Calculated properties

According to r2SCAN + spin-orbit coupling, ZrCuSn [Pnma] (r2SCAN structure, axes b < a < c) has a mean Fermi velocity of 4.45 ×10⁵ m/s.